Calculated properties

[LDA on r2SCAN+rVV10 geometries] short-circuited thin-film capacitor of (001)-oriented P4mm PbTiO3 contacted by the SrO planes of two SrRuO3(001) electrodes, 17 cation planes thick, ending in TiO2, cubic perovskite SrRuO3 strained to fit the film, abrupt single-domain model, with Hf in place of all the outermost cations at its top interface, polarized toward the top interface (remark: not checked against measurements; sensitive to spin; a band edge is near the Fermi level in r2SCAN+rVV10, so carriers may spill into the film): through-thickness electric field in the film (positive along P, negative against it) = -4.2 MV/cm
[transition-state theory on HSE06-D3(BJ)//r2SCAN+rVV10] amorphous Al2O3 film surface with an areal OH density of 7.2/nm², reaction Mo(CO)6 → Mo(CO)5* + CO at a full inhibitor layer of 1-octanethiol (bound by OctSH + OH* → C8H17S* + H2O; 4.5 per nm²), surface cell area 1.11 nm², p = 10 Pa (remark: not checked against measurements; from a constrained structure, not a true saddle; one patch of a glass that a learned potential made; the final products' energy is unknown; the slab has a lower form; with estimated vibrations): log₁₀ of the net reaction rate per surface site (s⁻¹) at 150 °C, side reactions ignored = -50.7, log₁₀ of the net reaction rate per surface site (s⁻¹) at 250 °C, side reactions ignored = -41.1, log₁₀ of the net reaction rate per surface site (s⁻¹) at 350 °C, side reactions ignored = -34.5
[DFT-HSE06] B-tantalum(V) oxide, Cd-on-Ta substitution: distance between Cd and its nearest neighbor O in the +3 charge state = 2.08 Å, Δr(Cd) from the lattice site, q = +3 = 0.17 Å, distance between Cd and its nearest neighbor O in the +2 charge state = 2.09 Å, Δr(Cd) from the lattice site, q = +2 = 0.36 Å, distance between Cd and its nearest neighbor O in the +1 charge state = 2.12 Å, Δr(Cd) from the lattice site, q = +1 = 0.19 Å
[transition-state theory on rev-vdW-DF2//r2SCAN+rVV10] H-terminated Ge(001)-(2×1), reaction H* + H* → H2(g) (recombinative desorption) at the two atoms of one dimer (Ge-H and Ge-H), surface supercell of 2.56 nm² (remark: r2SCAN+rVV10 missed its lab check on barriers): decadic logarithm of the kinetic constant for passing over the barrier, k in s⁻¹, at 300 °C = -1.6, decadic logarithm of the kinetic constant for passing over the barrier, k in s⁻¹, at 400 °C = 0.7, decadic logarithm of the kinetic constant for passing over the barrier, k in s⁻¹, at 500 °C = 2.4
[LAK on r2SCAN geometries] amorphous In-Ga-Zn oxide (In:Ga:Zn = 2:1:1), O atom (neighbours Ga at 1.84 Å (which has 3 O), In at 2.13 Å (6 O), In at 2.15 Å (6 O); 3.07 Å from the defect) at an O vacancy (charge 0; the missing O was bonded to 1 In, 1 Ga and 1 Zn; nearest metals Zn at 1.5 Å, Ga at 1.7 Å, In at 2.1 Å, Ga at 2.9 Å and Zn at 3.5 Å) (remark: such values missed their lab check; a learned potential made the glass; the sign means little, as η is near 1): ¹⁷O quadrupolar coupling constant C_Q = -3.36 MHz, EFG asymmetry parameter η = 0.95
[ωB97M-V//PBE0-D3(BJ)] gas-phase reaction [MoOCl4]2 → 2 MoOCl4 (remark: not checked against measurements): dissociation enthalpy at 298 K = 39.4 kJ/mol, Δ_rG (298 K, 1 bar) = -13 kJ/mol, Δ_rG (500 K, 1 bar) = -52 kJ/mol, Δ_rG (700 K, 1 bar) = -90 kJ/mol
[r2SCAN+rVV10] Ti3/Ta(110), minimum-energy surface-parallel geometry: minimum intra-cluster Ti-Ti bond length = 2.89 Å, distance to the nearest surface Ta atom = 2.58 Å, total Bader charge of the cluster = 1.39 e, net spin magnetisation of the cluster by Hirshfeld partitioning = 1.3 μB, adhesion energy relative to the free cluster frozen in its supported geometry (positive = bound) = 11.65 eV
[DFT-PBEsol] aluminium (#225), (5 -1 1) facet, stepped surface with (100) terraces, unreconstructed (remark: not checked against measurements): work function φ = 4.25 eV
[r2SCAN-D4//ωB97X-D3(BJ)] the product complex of the gas-phase ligand exchange GaF3 + Si2H6 → GaHF2 + SiH3SiH2F, singlet (remark: not checked against measurements): enthalpy relative to the separated reactants at 298 K = -120.4 kJ/mol
[DFT-r2SCAN] 3C-carborundum (#216), Na interstitial migration, path: the lowest for long-range travel, charge +1 (remark: not checked against measurements): migration barrier = 1.95 eV, migration volume (positive if pressure raises the barrier) = 1.0 Å3, ∂E_m/∂ε_biax in the (001) plane, tensile strain positive = -18 meV/%, smallest signed change in migration barrier per unit tensile strain over all orientations, uniaxial stress along [110] = -88 meV/%, maximum strain derivative of the migration barrier over orientations, uniaxial stress along [110] (tensile strain positive) = 69 meV/%
[rev-vdW-DF2] CH2C(O)NC/Ru(10-15): net QTAIM charge on the adsorbate = -1.13 e, Δφ on adsorption at 1.35 nm² per adsorbate = 0.03 eV, top harmonic vibrational frequency of the adsorbed species = 3132 1/cm
[HISS] H_i point defect near the interface of a-Al2O3 on a-InGa3Zn2O8, 5.7 Å from interface 2 in a-Al2O3, bonded to 1 O for q = +1 and to 2 Al for q = -1 (remark: one site in one model; shallow levels aren't counted): charge state stable throughout the band gap of amorphous InGa3Zn2O8 = 1 e
[DFT (LDA)] (111) SrTiO3/SrZrO3 perovskite SL, period of 1 + 3 cation planes, relaxed to zero stress (remark: not checked against measurements): E − 0.25 E(perovskite SrTiO3) − 0.75 E(perovskite SrZrO3) = 61.1 meV per formula unit
[r2SCAN-D4/SMD//B3LYP-D4] Ge-Ge bond oxidation by HO2⁻ in water (Ge cluster model GeH2(OH)-GeH3), 3 additional explicit water molecules, 1 M etchant, single-step oxidation (remark: this method missed its lab check; the change with temperature is unreliable; ωB97M-V's barriers for Ge and SiGe are far above those from measured etch rates): log10(k_Eyring/s⁻¹) per bond at 80 °C with 1 mol/L etchant = 5.5
[RPBE//r2SCAN+rVV10] clean Si(001)-2×1, reaction BH3(g) → BH2* + H* (dissociative adsorption; BH2 goes to the As atom and H to the Si atom) at the two atoms of one dimer (bare Si and bare As), 2.36 nm² cell (remark: not checked against measurements): reaction energy at the most stable site found, from separated reactants to product = -0.68 eV
[r2SCAN+rVV10] single oxygen vacancy near the interface between (100)-oriented orthorhombic Hf0.5Zr0.5O2 and the amorphous SiO2 beneath it, 1.8 Å into the amorphous SiO2 from interface 1, total charge 0, reaction: Si-Si + H2 → Si-H + H-Si (remark: one path at one site in one model; not checked against measurements): E_a (forward) = 2.35 eV
[PBE0-D3(BJ)//ωB97X-D3(BJ)] reactant-side complex (gas-phase addition, VOCl3 + N2H4 → V(NH2NH)(OH)Cl3), 2S+1 = 1 (remark: not checked against measurements): enthalpy relative to the separated reactants at 298 K = -73.3 kJ/mol
[B2GP-PLYP-D3(BJ)//ωB97X-D3(BJ)] the gas-phase dissociative electron attachment e⁻ + MoCp(allyl) → MoCp⁻ + allyl (remark: not checked against measurements; a ground state's spin is unsure): 0 K thermochemical threshold energy = 2.97 eV
[DLPNO-CCSD(T)/CBS//B3LYP-D4 plus ωB97M-V/SMD solvation] H2O2-induced oxidation in water of the In–As linkage in an In(OH)2(H2O)–AsH2 cluster representing InAs, stepwise oxidative pathway, 1 M etchant, 3 added explicit waters (remark: this method missed its lab check; the change with temperature is unreliable; B3LYP-D4 and ωB97M-V disagree, so the saddle may be misplaced; the metal has fewer neighbors than in many solids, so may react far more easily than its film; the metal may hold too few waters; ωB97M-V's barriers on metals are below measured ones): log10(k_Eyring/s⁻¹) per bond at 80 °C with 1 mol/L etchant = -3.0
[PBEsol on HSE06 geometries] beta-trisilicon tetranitride, Fe-on-Si substitution, charge +1, spin 5/2, about Cs symmetry, nucleus: Si with 4 N at 1.72 to 1.74 Å, 3.03 Å from the atom with the most spin, mean of 4 alike (remark: a state with opposed spins is lower; not HSE06's ground state; not a gapped ground state in this method; the isotropic part lacks core polarization): A_iso(²⁹Si) = -4.44 MHz, silicon-29 dipolar hyperfine coupling constant (A∥ − A_iso)/2 = -0.61 MHz
[DFT-HSE06] GaAl7N8 (Cm), Sb on Ga's site, an ordered alloy, with the pure elements as reservoirs (remark: not checked against measurements): formation energy with the Fermi level at midgap = 4.37 eV, thermodynamically stable charge state at E_F = E_VBM + E_g/2 = 2 e, charge-state +2 formation energy (E_F at the VB maximum) = -0.86 eV, charge-state 0 formation energy (E_F at the VB maximum) = 5.54 eV, charge-state -1 formation energy (E_F at the VB maximum) = 10.24 eV, charge-state -2 formation energy (E_F at the VB maximum) = 15.04 eV
[transition-state theory on ωB97M-V//r2SCAN+rVV10] OH-covered a-InGaZnO4 with 6.9 OH nm⁻², reaction O-TiCl3* + H2O → O-TiCl2(OH)* + HCl (co-reactant's ligand exchange; following O-H* + TiCl4 → O-TiCl3* + HCl; the grafted Ti is bonded to one O and one OH of the surface), surface supercell of 1.16 nm² (remark: r2SCAN+rVV10 missed its lab check on barriers; one patch of a glass that a learned potential made; the products lie above the transition state): log10[k(300 °C)/s⁻¹], starting from the adsorbed state = 7.3, log10[k(400 °C)/s⁻¹], starting from the adsorbed state = 8.2
[HSE06 + transition-state theory with a kT/h prefactor] a Si dangling bond (backed by two Ge and one O) near the interface of HfO2/SiO2 on Si0.75Ge0.25(001) strained to Si, 0.4 Å into the Si0.75Ge0.25 from interface 4, the lower (001) face of Si0.75Ge0.25 against SiO2, total charge 0, reaction: among the atoms of Si-H + HCl, a step that breaks Si-H, O-H and Hf-Cl and forms Si-Cl and H-H (remark: one path at one site in one model; a more direct path may be much lower; the products have a lower arrangement; not checked against measurements): log10(k_rev/s⁻¹) with zero-point energy correction at 125 °C = -0.8, log10(k_rev/s⁻¹) with zero-point energy correction at 400 °C = 5.0
[LDA on r2SCAN+rVV10 geometries] metal-ferroelectric-metal stack of (001)-oriented P4mm BaTiO3 and Al(001) electrodes at zero bias, 17 cation planes thick, ending in TiO2, fcc Al strained to fit the film, abrupt single-domain model (remark: the same calculation in r2SCAN+rVV10 missed its lab check; carriers spilled into the film in r2SCAN+rVV10, so barriers and fields reflect a pinned band edge, not the interface; includes any change in the interface's bonding): change in electron Schottky barrier height on polarization reversal (P away from minus toward the electrode) = -0.02 eV